Calculated properties

SrMoO3 (#2) by r²SCAN+U shifted to the HSE06 gap → refractive index at 589 nm 2.31
Sc2TaCo3 (#65) by r²SCAN + spin-orbit coupling → magnetic anisotropy constant 0.18 MJ/m³, magnetic anisotropy energy 0.035 meV per magnetic atom
NiPdF5 (#2) by r²SCAN+U → net magnetic moment 0.00 μB per atom
Sr5P2 (#15) by r²SCAN+rVV10 → net magnetic moment 0.00 μB per atom
La2O3 (P-3m1), F migration by the vacancy mechanism, hexagonal, on O's site, paired with a vacancy of O, charge +1 by r²SCAN (remark: only the highest hops were relaxed with spin polarisation) → migration barrier (at least along [1 0 0]) 1.50 eV, top of the highest hop in which the guest moves 1.20 eV
Tl5AuCl8 (#82), Au-197 Mossbauer data by r²SCAN+rVV10 → quadrupole splitting (Au) 0.17 mm/s, field gradient Vzz (Au) 1.59 ×10²¹ V/m², field gradient's asymmetry (Au) 0.00
IrTe2Cl (#160) by r²SCAN+rVV10 → field gradient Vzz (Ir) 18.6 ×10²¹ V/m², field gradient's asymmetry (Ir) 0.00, quadrupole coupling size (Ir) 367 MHz, highest NQR line (Ir) 184 MHz
VMn5Co6 (Cmmm) by r²SCAN + spin-orbit coupling → magnetic anisotropy constant 0.052 MJ/m³, magnetic anisotropy energy 0.0038 meV per magnetic atom, magnetic anisotropy field 0.071 T, magnetic hardness parameter 0.14, bound on the energy product 100 kJ/m³
Bi2NiPtO6 (#146) by r²SCAN+U → rms displacement along one axis at 298 K (Bi) 0.078 Å, rms displacement along one axis at 298 K (Ni) 0.072 Å, rms displacement along one axis at 298 K (Pt) 0.059 Å, rms displacement along one axis at 298 K (O) 0.086 Å
Y3Ga5O12 (Ia-3d), at 300 K by r²SCAN → frequency below which heat is carried (50%) 53 cm-1, frequency below which heat is carried (90%) 114 cm-1
PbMo6S8 (R-3) by r²SCAN → resistivity times mean free path along worst axis 102 ×10⁻¹⁶ Ω m²
rhombohedral Sb2TeSe2 (0001) covered by monoclinic Sc2Si2O7 (010) by r²SCAN+rVV10 → interface dipole 0.13 eV
Fr2Fe2Cl7 (#8) by r²SCAN+U+rVV10 → distance to the next conduction band of its spin 0.17 eV, hole density of states mass 21 m_e, effective density of valence states at 300 K 2.5e+21 per cm³, distance to the next valence band of its spin 0.91 eV
P41212 SiO2(001) on Fm-3m PbTe(100) by r²SCAN+rVV10 → shortest distance across 3.43 Å
Lu2Co7 (#166) by r²SCAN → net magnetic moment 1.17 μB per atom
Ca3Mn2Cu2As4 (#164) by r²SCAN + spin-orbit coupling → orbital moments (spins along c, Mn) 0.007 μB, orbital moments (spins along a, Mn) 0.016 μB
Sr3Ca2Pt2 (#15) by r²SCAN → field gradient Vzz (Pt) -7.05 ×10²¹ V/m², field gradient's asymmetry (Pt) 1
Li4InTcO6 (#5) by r²SCAN shifted to the HSE06 gap → direct absorption at 589 nm 37 per μm
CaTiS3 (Pnma) by r²SCAN + spin-orbit coupling (remark: The undoped crystal's own electrons and holes change the coefficient by 10 μV/K or more up to 10¹⁸ per cm³ at 600 K and up to 10¹⁹ at 900 K, and the second set's often at heavier doping and lower temperature too. Those values, of which some even have their sign reversed, hang on the gap, and on giving electrons and holes the same relaxation time. r2SCAN usually makes a gap too narrow. HSE06 gives these bands a gap of 1.00 eV) → undoped Seebeck coefficient (300 K) 14 μV/K
CrMnRuSi (I-4m2) by r²SCAN → nearest neighbours (Cr–Si) 2.63 Å, nearest neighbours (Mn–Ru) 2.63 Å
RbZr2(PO4)3 (#167), calculated at 300 K by r²SCAN → four phonon percent of heat carrying phonons scattering 10, tunnelling percent of conductivity 36
Y2SiO5 (#14), iron replacing yttrium, 4e (0.03, 0.13, 0.23), under optimal growth conditions for forming this defect by r²SCAN with HSE06 band edges → formation energy with Fermi level at valence band top (charge +3) -1.35 eV, formation energy with Fermi level at valence band top (charge +2) -1.20 eV, formation energy with Fermi level at valence band top (charge +1) -0.20 eV, formation energy with Fermi level at valence band top (charge 0) 0.97 eV
CaAg2O4 (I41/a), Cl on O's site, in equilibrium with the phases into which the crystal would decompose by r²SCAN with HSE06 band edges (remark: further charges may be stable) → formation energy with Fermi level at valence band top (charge +1) 0.11 eV
P63/mmc MoS2(0001) on Fm-3m PbF2(111) by r²SCAN+rVV10 with HSE06 band edges (remark: this method missed its lab check) → conduction offset (film less substrate) -2.11 eV
Y5Cu2Ga (I4/mcm) by r²SCAN → field gradient's asymmetry (Cu) 0.31, field gradient Vzz (Ga) -1.76 ×10²¹ V/m², field gradient's asymmetry (Ga) 0.00
Tl2MnAs2S5 (#64) by r²SCAN + spin-orbit coupling → orbital moments (spins along c, Mn) 0.005 μB, orbital moments (spins along b, Mn) 0.005 μB
SrTcO3 (#74) by r²SCAN + spin-orbit coupling → magnetic anisotropy constant 0.34 MJ/m³, magnetic anisotropy energy 0.13 meV per magnetic atom
Y5Fe2B6 (#166) by r²SCAN → Curie Weiss temperature 194 K
K2CaHgCl6 (#146) by r²SCAN+rVV10 → field gradient Vzz (Hg) 3.14 ×10²¹ V/m², field gradient's asymmetry (Hg) 0.00
NbNiRhPt (#119) by r²SCAN → field gradient Vzz (Pt) 7.59 ×10²¹ V/m², field gradient's asymmetry (Pt) 0.00
HfP2Se6 (#146) by r²SCAN+rVV10 → rms displacement along one axis at 0 K (Hf) 0.035 Å, rms displacement along one axis at 0 K (P) 0.047 Å, rms displacement along one axis at 0 K (Se) 0.047 Å
CeAu4Zn2 (#139) by r²SCAN → field gradient Vzz (Au) 13.7 ×10²¹ V/m², field gradient's asymmetry (Au) 0.56, quadrupole coupling size (Au) 181 MHz, highest NQR line (Au) 94.8 MHz